Relaxed structures from a DFT study of a P vacancy near the interface of Al2O3 on In-terminated InP(001)

They can include metastable forms and reference structures, such as a clean host or a free molecule. Learned potentials proposed many of the starting structures, and made any amorphous part.

A periodic cell (Al58H2In56O98P47, charge +1), relaxed in r2SCAN:
261
Lattice="11.8136 0 0 0 11.8136 0 0.3338 0.4991 31.6408" pbc="T T T"
O 0.044 4.309 0.004
In 6.435 5.609 0.046
H 4.194 1.354 0.096
In 11.526 6.318 0.108
O 7.328 10.458 0.076
In 2.873 2.583 0.445
In 0.204 11.622 0.351
In 5.709 11.79 0.435
In 8.582 8.926 0.644
In 2.89 9.014 1.005
P 4.393 4.494 1.365
P 7.373 1.601 1.574
P 1.308 7.311 1.825
P 10.324 10.394 1.785
P 1.139 1.594 1.943
P 7.382 7.105 1.906
P 4.457 10.476 2.19
In 5.875 3.156 3.043
In 11.368 3.444 3.101
In 2.967 5.832 3.13
In 8.879 0.153 3.152
In 9.168 5.628 3.216
In 11.73 8.927 3.324
In 2.78 0.206 3.42
In 5.97 8.758 3.374
P 4.465 1.665 4.641
P 1.43 4.463 4.626
P 7.431 10.428 4.649
P 10.282 1.641 4.669
P 7.357 4.484 4.665
P 4.334 7.366 4.698
P 10.29 7.41 4.737
P 1.403 10.399 4.785
In 5.909 0.102 6.111
In 11.744 0.153 6.174
In 8.782 3.01 6.196
In 2.947 3.075 6.156
In 5.909 5.972 6.164
In 11.866 6.002 6.17
In 2.934 8.926 6.2
In 8.869 8.971 6.188
P 1.471 1.597 7.631
P 10.323 4.526 7.612
P 7.363 7.498 7.631
P 4.43 10.449 7.612
P 7.339 1.547 7.682
P 4.418 4.536 7.658
P 1.472 7.483 7.692
P 10.321 10.461 7.669
In 5.901 3.079 9.142
In 11.812 3.086 9.117
In 2.977 6.027 9.148
In 8.885 6.039 9.096
In 5.909 8.993 9.12
In 11.811 8.995 9.14
In 2.959 11.939 9.108
In 8.859 11.931 9.159
P 4.42 1.613 10.609
P 10.356 1.607 10.616
P 1.462 4.585 10.605
P 7.402 4.585 10.588
P 4.458 7.505 10.617
P 10.346 7.508 10.613
P 1.47 10.489 10.603
P 7.382 10.457 10.623
In 2.945 8.989 12.039
In 2.955 3.127 12.061
In 8.908 3.141 12.062
In 5.97 6.067 12.112
In 11.833 6.064 12.124
In 8.879 8.989 12.087
In 5.952 12 12.079
In 11.832 11.963 12.127
P 7.435 1.7 13.542
P 4.439 10.475 13.461
P 1.474 1.709 13.567
P 4.458 4.582 13.552
P 10.371 4.577 13.614
P 7.47 7.514 13.628
P 1.49 7.572 13.601
P 10.319 10.477 13.587
In 5.985 9.123 14.95
In 3.022 12.012 14.889
In 8.909 0.244 15.038
In 3.002 6.071 15.017
In 5.931 3.127 15.051
In 11.757 8.984 15.096
In 11.833 3.141 15.152
In 8.938 6.019 15.155
P 4.62 1.432 16.446
P 4.6 7.548 16.426
P 1.396 10.705 16.354
P 7.274 10.732 16.455
P 10.394 1.604 16.64
P 7.404 4.54 16.633
P 1.564 4.657 16.567
P 10.474 7.412 16.729
In 2.973 9.102 17.431
In 8.822 9.106 17.542
In 3.059 2.922 17.66
In 6.33 6.433 17.95
In 8.841 2.968 18.14
In 0.352 0.432 18.159
In 6.045 0.348 18.446
In 0.468 6.153 18.396
O 1.494 7.936 18.359
O 7.29 8.112 18.615
O 1.505 2.038 18.802
O 7.759 1.409 19.16
O 4.447 3.329 19.16
H 9.637 4.024 19.26
O 2.659 10.162 19.282
O 8.61 10.251 19.36
O 3.406 6.021 19.652
Al 1.291 8.996 19.73
O 4.316 0.707 19.775
O 5.615 10.263 19.807
O 0.698 4.637 19.904
Al 7.123 9.316 19.913
Al 4.61 4.84 19.988
O 6.095 5.832 19.974
O 11.401 9.382 19.977
O 11.525 11.822 20.091
Al 1.115 2.956 20.244
Al 10.08 10.694 20.312
Al 3.951 10.867 20.3
O 11.747 7.017 20.652
Al 4.37 2.256 20.752
Al 7.947 1.46 20.967
O 11.411 2.511 21.049
Al 3.094 6.849 21.113
O 2.274 8.369 21.087
O 6.241 2.216 21.154
O 2.592 2.98 21.233
O 9.511 0.503 21.338
Al 0.455 5.555 21.38
O 7.157 8.281 21.405
Al 6.205 6.753 21.522
Al 10.959 8.399 21.505
O 4.756 4.063 21.592
O 9.569 9.618 21.634
O 8.525 3.112 21.706
Al 11.372 0.818 21.752
O 3.161 10.715 21.968
Al 6.696 3.73 22.123
O 2.122 5.701 22.126
O 4.543 6.969 22.126
Al 10.25 3.317 22.154
O 7.301 12.028 22.203
O 4.258 1.234 22.38
O 10.93 4.952 22.388
O 1.215 0.967 22.563
Al 3.075 4.126 22.589
O 6.939 5.5 22.56
O 9.844 7.452 22.647
Al 2.164 9.317 22.593
Al 8.461 8.644 22.699
O 0.346 9.14 22.672
Al 5.938 1.153 22.837
Al 2.83 0.372 23.02
Al 8.948 11.595 23.036
O 10.838 11.557 23.215
O 10.929 2.442 23.536
O 6.513 2.758 23.598
Al 10.274 6.085 23.629
O 1.606 3.79 23.766
O 2.903 8.195 23.775
Al 0.976 2.122 23.946
O 4.152 4.829 23.864
Al 3.818 6.644 23.921
O 8.54 10.056 23.889
Al 11.789 10.321 23.96
O 7.602 7.784 24.077
Al 7.297 6.07 24.232
O 1.808 10.435 24.22
O 8.807 1.152 24.253
O 8.977 5.25 24.464
O 6.092 0.547 24.637
O 2.767 1.319 24.561
O 11.733 6.455 24.578
Al 7.301 1.825 24.845
Al 1.173 5.176 24.846
O 5.296 6.898 24.874
Al 10.266 1.731 25.167
Al 2.429 9.073 25.235
O 2.605 6.046 25.349
Al 8.186 9.049 25.323
O 12.046 1.477 25.42
Al 5.055 4.759 25.38
O 6.811 4.864 25.438
O 11.016 9.662 25.399
O 6.362 9.697 25.648
O 9.482 7.682 25.77
Al 8.525 4.194 25.915
Al 11.408 7.862 25.864
Al 3.681 1.579 26.046
Al 5.44 8.248 26.029
O 4.621 3.143 26.143
O 10.209 3.384 26.092
Al 6.028 11.371 26.1
O 7.816 2.574 26.316
O 3.772 8.859 26.348
O 1.279 8.44 26.387
O 1.043 4.402 26.457
O 9.734 0.549 26.633
O 4.537 12.009 26.812
O 8.63 9.794 26.939
Al 10.313 10.576 26.878
Al 0.796 1.057 26.983
O 4.521 5.538 27.007
Al 2.643 5.255 27.072
O 11.171 6.597 27.18
Al 9.419 6.691 27.209
O 0.306 11.258 27.23
O 2.386 1.652 27.306
Al 11.481 3.667 27.306
O 6.594 7.635 27.308
O 8.672 5.128 27.442
O 6.884 12.181 27.468
Al 8.377 1.338 27.684
Al 2.679 8.242 27.768
Al 4.8 3.855 27.87
O 11.605 2.042 28.093
O 2.031 6.572 28.091
O 3.069 4.004 28.308
Al 5.549 6.521 28.316
Al 7.838 8.864 28.308
O 10.898 9.456 28.339
Al 0.379 6.243 28.535
Al 5.298 0.648 28.566
O 6.13 4.823 28.646
O 4.253 7.809 28.594
O 4.834 2.344 28.726
O 8.956 7.476 28.667
Al 0.505 10.375 28.71
Al 2.999 2.214 28.924
O 8.348 2.799 28.894
Al 7.83 4.483 28.881
O 11.722 4.545 28.878
O 2.116 9.659 28.854
O 6.476 9.816 29.008
O 9.098 12.248 29.222
Al 10.748 1.092 29.374
O 3.587 12.189 29.372
Al 10.176 8.391 29.65
O 11.772 7.384 29.732
Al 5.3 8.71 29.712
O 8.784 9.593 29.832
Al 7.737 11.07 29.93
O 11.895 11.668 29.9
O 6.146 7.177 30.019
Al 3.033 10.699 30.028
O 6.357 12.266 30
O 1.912 2.687 30.31
Al 0.344 3.621 30.388
O 10.821 2.373 30.646
O 8.104 4.823 30.616
O 4.247 9.608 30.741
In 8.723 2.797 31.023
O 10.192 8.035 31.43
O 2.101 10.865 31.505

A periodic cell (Al58H2In56O98P47, net moment 1 μB), relaxed in r2SCAN:
261
Lattice="11.8136 0 0 0 11.8136 0 0.3338 0.4991 31.6408" pbc="T T T"
In 6.453 5.602 0.035
H 4.187 1.347 0.095
In 11.512 6.322 0.114
O 7.332 10.454 0.071
In 0.198 11.633 0.348
In 5.727 11.805 0.44
In 2.879 2.591 0.453
In 8.582 8.93 0.669
In 2.885 9.019 1.009
P 4.397 4.502 1.364
P 7.379 1.613 1.59
P 1.298 7.317 1.825
P 10.323 10.408 1.792
P 1.142 1.596 1.946
P 7.372 7.109 1.913
P 4.46 10.481 2.186
In 5.869 3.154 3.047
In 11.368 3.438 3.121
In 2.958 5.829 3.125
In 8.863 0.155 3.164
In 9.164 5.63 3.216
In 11.724 8.931 3.325
In 2.782 0.207 3.423
In 5.966 8.762 3.383
P 1.425 4.47 4.638
P 10.275 1.636 4.681
P 4.456 1.669 4.652
P 7.351 4.488 4.669
P 4.324 7.367 4.7
P 10.284 7.412 4.739
P 7.424 10.428 4.665
P 1.4 10.401 4.787
In 5.899 0.103 6.117
In 11.743 0.153 6.181
In 8.774 3.014 6.201
In 2.934 3.071 6.162
In 5.903 5.977 6.166
In 11.855 6.004 6.175
In 2.929 8.926 6.204
In 8.858 8.963 6.193
P 1.463 1.598 7.643
P 10.315 4.529 7.618
P 7.354 7.497 7.642
P 4.422 10.45 7.618
P 7.331 1.549 7.685
P 4.41 4.537 7.658
P 1.463 7.484 7.696
P 10.314 10.457 7.67
In 5.894 3.081 9.144
In 11.801 3.087 9.121
In 2.97 6.027 9.149
In 8.877 6.037 9.101
In 5.899 8.994 9.124
In 11.804 8.995 9.144
In 2.953 11.938 9.113
In 8.852 11.93 9.159
P 4.415 1.613 10.612
P 10.346 1.608 10.616
P 1.454 4.585 10.608
P 7.396 4.583 10.591
P 4.449 7.506 10.619
P 10.339 7.508 10.618
P 1.464 10.488 10.605
P 7.374 10.457 10.625
In 2.935 8.986 12.041
In 2.95 3.127 12.063
In 8.899 3.139 12.065
In 5.962 6.066 12.11
In 11.828 6.065 12.127
In 8.871 8.992 12.09
In 5.947 12.001 12.083
In 11.821 11.961 12.123
P 7.429 1.7 13.549
P 4.432 10.473 13.459
P 1.465 1.704 13.561
P 4.453 4.582 13.552
P 10.365 4.576 13.614
P 7.46 7.513 13.625
P 1.483 7.573 13.608
P 10.311 10.48 13.588
In 5.981 9.125 14.949
In 3.014 12.011 14.887
In 8.903 0.243 15.043
In 2.997 6.068 15.017
In 5.921 3.126 15.053
In 11.833 3.138 15.147
In 11.741 8.983 15.098
In 8.932 6.022 15.153
P 4.614 1.429 16.445
P 4.594 7.548 16.426
P 1.389 10.7 16.354
P 7.263 10.736 16.46
P 10.394 1.603 16.641
P 7.398 4.539 16.633
P 1.563 4.651 16.565
P 10.464 7.41 16.734
In 2.961 9.095 17.434
In 8.819 9.116 17.539
In 3.057 2.921 17.654
In 6.328 6.437 17.945
In 8.844 2.976 18.136
In 0.352 0.43 18.16
In 6.044 0.354 18.446
In 0.436 6.139 18.38
O 1.493 7.916 18.366
O 7.289 8.113 18.616
O 1.507 2.037 18.806
O 7.769 1.415 19.162
O 4.447 3.322 19.162
H 9.65 4.037 19.248
O 2.644 10.156 19.287
O 8.605 10.252 19.369
O 3.425 6.021 19.653
Al 1.284 8.976 19.735
O 4.309 0.7 19.781
O 5.603 10.246 19.821
O 0.711 4.64 19.913
Al 7.117 9.315 19.914
Al 4.622 4.835 19.984
O 6.109 5.824 19.975
O 11.395 9.377 19.979
O 11.529 11.817 20.097
Al 1.12 2.958 20.245
Al 10.08 10.692 20.312
Al 3.944 10.858 20.298
O 11.762 7.029 20.678
Al 4.369 2.251 20.75
Al 7.952 1.46 20.963
O 11.415 2.51 21.047
Al 3.105 6.848 21.11
O 2.283 8.366 21.091
O 6.243 2.212 21.153
O 2.597 2.978 21.237
O 9.516 0.506 21.341
Al 0.467 5.559 21.384
O 7.164 8.278 21.406
Al 6.212 6.75 21.519
Al 10.961 8.404 21.514
O 4.763 4.061 21.592
O 9.573 9.627 21.646
O 8.528 3.113 21.704
Al 11.375 0.817 21.752
O 3.162 10.715 21.973
Al 6.699 3.727 22.119
O 2.136 5.703 22.13
O 4.552 6.971 22.127
Al 10.255 3.318 22.15
O 7.305 12.024 22.198
O 4.261 1.234 22.383
O 10.937 4.952 22.386
O 1.219 0.966 22.564
Al 3.083 4.125 22.588
O 6.945 5.497 22.558
Al 2.168 9.316 22.594
O 9.844 7.455 22.651
Al 8.461 8.646 22.701
O 0.351 9.146 22.676
Al 5.942 1.15 22.831
Al 2.834 0.372 23.021
Al 8.952 11.589 23.031
O 10.842 11.559 23.22
O 10.934 2.443 23.532
O 6.518 2.755 23.593
Al 10.281 6.085 23.626
O 1.61 3.792 23.764
O 2.906 8.197 23.778
Al 0.981 2.123 23.944
O 4.156 4.829 23.863
Al 3.818 6.644 23.917
O 8.538 10.056 23.892
Al 11.796 10.325 23.965
O 7.6 7.782 24.078
O 8.812 1.151 24.242
Al 7.307 6.066 24.227
O 1.813 10.438 24.226
O 8.983 5.247 24.457
O 6.097 0.544 24.63
O 2.771 1.323 24.56
O 11.739 6.454 24.576
Al 7.306 1.821 24.837
Al 1.178 5.175 24.846
O 5.291 6.895 24.878
Al 10.27 1.726 25.16
Al 2.431 9.074 25.237
O 2.608 6.044 25.349
Al 8.184 9.046 25.323
O 12.051 1.474 25.416
Al 5.058 4.771 25.381
O 6.816 4.866 25.434
O 11.019 9.66 25.397
O 6.359 9.695 25.643
O 9.486 7.68 25.764
Al 8.532 4.191 25.907
Al 11.411 7.862 25.863
Al 3.686 1.584 26.046
Al 5.439 8.247 26.03
O 4.624 3.149 26.14
O 10.215 3.381 26.084
Al 6.03 11.371 26.096
O 7.822 2.572 26.303
O 1.282 8.438 26.386
O 3.773 8.86 26.351
O 1.047 4.398 26.454
O 9.737 0.545 26.62
O 4.54 12.011 26.805
O 8.629 9.792 26.934
Al 10.312 10.575 26.875
Al 0.8 1.055 26.979
O 4.524 5.541 27.01
Al 2.646 5.254 27.075
O 11.175 6.597 27.178
Al 9.422 6.692 27.205
O 0.312 11.254 27.223
O 2.389 1.653 27.304
Al 11.483 3.663 27.303
O 6.597 7.635 27.302
O 8.679 5.128 27.429
O 6.888 12.183 27.46
Al 8.383 1.337 27.678
Al 2.681 8.24 27.77
Al 4.807 3.855 27.869
O 11.605 2.037 28.084
O 2.029 6.571 28.092
O 3.075 4.003 28.307
Al 5.558 6.522 28.319
Al 7.835 8.866 28.306
O 10.899 9.454 28.332
Al 0.377 6.242 28.539
Al 5.304 0.645 28.564
O 6.141 4.821 28.639
O 4.254 7.806 28.592
O 4.84 2.341 28.718
O 8.956 7.476 28.659
Al 0.505 10.372 28.705
Al 3.007 2.211 28.924
O 8.363 2.795 28.873
Al 7.844 4.477 28.87
O 11.727 4.541 28.873
O 2.117 9.658 28.853
O 6.467 9.819 28.996
O 9.107 12.24 29.206
Al 10.752 1.091 29.372
O 3.591 12.186 29.365
Al 10.17 8.396 29.647
O 11.762 7.383 29.732
Al 5.299 8.712 29.712
O 8.778 9.595 29.815
Al 7.742 11.071 29.928
O 11.899 11.663 29.891
O 6.154 7.183 30.01
Al 3.033 10.701 30.029
O 6.361 12.265 29.997
O 1.924 2.686 30.308
Al 0.358 3.62 30.385
O 10.849 2.363 30.645
O 8.138 4.838 30.593
O 4.242 9.605 30.74
In 8.743 2.813 31.027
O 10.184 8.049 31.426
O 2.1 10.874 31.504
O 0.393 4.818 31.628

A periodic cell (Al58H2In56O98P47, charge -1), relaxed in r2SCAN:
261
Lattice="11.8136 0 0 0 11.8136 0 0.3338 0.4991 31.6408" pbc="T T T"
In 6.388 5.771 0.001
H 4.303 1.449 0.085
O 7.748 10.839 0.184
In 11.04 6.271 0.283
In 2.902 2.651 0.445
In 0.26 11.581 0.421
In 5.839 0.096 0.474
In 8.699 9.149 0.947
In 2.96 8.971 1.03
P 4.443 4.564 1.383
P 7.475 1.74 1.638
P 1.325 7.299 1.748
P 7.349 7.256 1.868
P 1.244 1.581 1.963
P 4.532 10.53 2.122
P 10.486 10.51 2.064
In 9.539 5.769 2.748
In 5.984 3.31 3.079
In 11.423 3.397 3.134
In 2.964 5.917 3.121
In 8.954 0.28 3.265
In 2.911 0.247 3.409
In 5.967 8.826 3.367
In 0.139 8.895 3.386
P 7.612 4.669 4.521
P 4.592 1.722 4.643
P 1.535 4.451 4.652
P 4.405 7.381 4.728
P 10.391 7.387 4.681
P 7.489 10.456 4.66
P 10.401 1.651 4.812
P 1.571 10.439 4.834
In 5.999 0.141 6.117
In 8.853 3.127 6.144
In 0.131 5.994 6.138
In 6.06 5.977 6.085
In 8.965 8.949 6.12
In 11.847 0.119 6.218
In 3.061 3.107 6.16
In 3.052 8.938 6.239
P 1.569 1.619 7.649
P 4.551 4.571 7.646
P 10.404 4.563 7.641
P 7.45 7.519 7.623
P 4.529 10.486 7.649
P 7.438 1.612 7.665
P 1.543 7.487 7.694
P 10.39 10.423 7.678
In 3.031 0.143 9.118
In 5.981 3.093 9.136
In 11.886 3.096 9.105
In 3.066 6.032 9.116
In 8.954 6.066 9.092
In 6.001 9.004 9.113
In 11.879 8.976 9.143
In 8.934 11.948 9.113
P 4.492 1.633 10.623
P 10.42 1.613 10.612
P 1.539 4.599 10.603
P 7.471 4.602 10.6
P 4.527 7.518 10.614
P 10.41 7.513 10.643
P 1.529 10.494 10.609
P 7.461 10.482 10.622
In 2.998 8.984 12.027
In 3.009 3.132 12.059
In 8.963 3.14 12.052
In 6.02 6.069 12.106
In 11.894 6.054 12.121
In 8.933 9.002 12.086
In 6.01 12.001 12.072
In 11.882 11.963 12.118
P 7.48 1.707 13.547
P 4.483 10.476 13.457
P 1.515 1.714 13.572
P 4.502 4.588 13.562
P 10.418 4.574 13.62
P 7.514 7.52 13.63
P 1.538 7.573 13.607
P 10.366 10.485 13.599
In 6.013 9.112 14.943
In 3.054 12.004 14.88
In 8.936 0.238 15.036
In 3.029 6.06 15.023
In 5.964 3.12 15.051
In 8.974 6.017 15.149
In 11.79 8.972 15.095
In 11.86 3.129 15.157
P 4.635 1.432 16.45
P 4.624 7.54 16.431
P 1.424 10.7 16.353
P 7.287 10.73 16.448
P 7.438 4.53 16.633
P 1.58 4.652 16.578
P 10.408 1.596 16.651
P 10.501 7.406 16.732
In 2.993 9.091 17.43
In 8.829 9.091 17.522
In 3.049 2.898 17.665
In 6.339 6.4 17.952
In 0.345 0.4 18.162
In 8.843 2.946 18.155
O 1.504 7.93 18.347
In 6.033 0.331 18.444
In 0.489 6.138 18.423
O 7.301 8.087 18.592
O 1.493 2.009 18.803
O 7.737 1.398 19.166
O 4.422 3.307 19.171
H 9.616 3.995 19.295
O 2.659 10.15 19.284
O 8.59 10.245 19.334
O 3.333 5.979 19.663
Al 1.291 8.995 19.714
O 4.305 0.684 19.783
O 5.604 10.239 19.791
O 0.658 4.59 19.908
Al 7.113 9.289 19.89
Al 4.561 4.82 20
O 6.039 5.82 19.968
O 11.398 9.355 19.95
O 11.5 11.798 20.095
Al 1.084 2.914 20.249
Al 10.058 10.666 20.3
Al 3.945 10.846 20.311
O 11.711 6.964 20.617
Al 4.349 2.233 20.767
Al 7.906 1.441 20.975
O 11.375 2.476 21.05
Al 3.036 6.813 21.128
O 2.233 8.342 21.081
O 6.209 2.207 21.161
O 2.556 2.934 21.238
O 9.472 0.469 21.335
Al 0.398 5.508 21.383
O 7.118 8.246 21.37
Al 6.154 6.728 21.528
Al 10.936 8.353 21.472
O 4.701 4.035 21.603
O 9.542 9.546 21.571
O 8.489 3.079 21.723
Al 11.335 0.787 21.765
O 3.136 10.676 21.972
O 2.061 5.661 22.129
O 4.489 6.923 22.122
Al 10.213 3.279 22.164
Al 6.659 3.697 22.151
O 7.257 12.005 22.198
O 4.233 1.193 22.386
O 10.874 4.916 22.393
O 1.186 0.927 22.566
Al 3.019 4.089 22.593
O 6.872 5.466 22.562
O 9.825 7.409 22.618
Al 2.119 9.282 22.598
Al 8.438 8.598 22.654
O 0.3 9.101 22.652
Al 5.904 1.107 22.879
Al 8.9 11.586 23.041
Al 2.801 12.145 23.024
O 10.794 11.512 23.202
O 10.9 2.39 23.529
O 6.463 2.716 23.621
Al 10.198 6.052 23.64
O 1.56 3.749 23.765
O 2.84 8.143 23.767
O 8.507 10.019 23.825
O 4.086 4.773 23.886
Al 0.948 2.076 23.957
Al 3.76 6.594 23.961
O 7.572 7.747 24.008
Al 11.729 10.267 23.957
O 8.762 1.143 24.246
O 1.748 10.378 24.214
Al 7.162 6.067 24.252
O 8.887 5.229 24.455
O 2.741 1.247 24.573
O 11.662 6.4 24.591
O 6.078 0.493 24.662
O 5.274 6.896 24.816
Al 7.256 1.792 24.889
Al 1.125 5.141 24.858
Al 10.226 1.709 25.177
Al 2.35 9.009 25.236
Al 8.12 9.014 25.258
O 12.011 1.435 25.42
Al 4.993 4.594 25.385
O 6.733 4.812 25.431
O 2.539 6.032 25.364
O 10.953 9.625 25.394
O 6.302 9.634 25.545
O 9.404 7.656 25.747
Al 8.479 4.201 25.919
Al 11.318 7.807 25.875
Al 5.353 8.229 26.006
Al 3.67 1.446 26.071
O 4.617 2.997 26.14
O 10.171 3.372 26.083
Al 6.044 11.283 26.138
O 7.792 2.576 26.332
O 3.679 8.794 26.346
O 1.014 4.328 26.44
O 1.189 8.381 26.379
O 9.694 0.545 26.604
O 8.522 9.821 26.834
O 4.531 11.886 26.811
Al 10.228 10.566 26.863
Al 0.768 0.994 26.979
O 4.441 5.407 26.96
Al 2.555 5.187 27.138
O 11.053 6.583 27.208
Al 9.295 6.735 27.243
O 6.49 7.525 27.203
O 12.065 11.207 27.241
O 2.373 1.532 27.318
Al 11.448 3.629 27.301
O 8.595 5.138 27.444
O 6.902 12.178 27.462
Al 8.375 1.365 27.692
Al 2.542 8.147 27.761
Al 4.764 3.724 27.876
O 11.599 2.008 28.067
O 1.835 6.5 28.13
Al 5.47 6.435 28.246
Al 7.567 8.974 28.193
O 3.042 3.892 28.314
O 10.751 9.506 28.36
O 4.083 7.603 28.546
O 5.967 9.772 28.508
O 6.058 4.749 28.634
Al 11.993 6.206 28.639
O 8.742 7.591 28.615
Al 5.305 12.254 28.588
O 4.833 2.19 28.706
Al 0.404 10.355 28.755
Al 3.007 2.069 28.949
O 8.323 2.814 28.942
Al 7.77 4.483 28.89
O 11.677 4.468 28.864
O 1.993 9.568 28.875
O 9.203 0.511 29.201
Al 10.829 1.154 29.43
O 3.575 12.066 29.382
Al 5.121 8.65 29.538
Al 9.918 8.523 29.636
O 8.377 9.69 29.647
O 11.247 7.164 29.825
O 6.09 7.197 29.893
O 11.924 11.686 29.934
Al 2.965 10.597 30.04
O 6.391 12.103 30.033
Al 7.991 11.312 30.075
O 1.937 2.6 30.32
Al 0.435 3.645 30.398
O 8.077 4.921 30.595
O 10.871 2.434 30.677
O 4.176 9.485 30.703
In 8.823 2.972 31.091
O 10.336 8.797 31.313
O 0.578 4.899 31.542
O 2.11 10.809 31.545
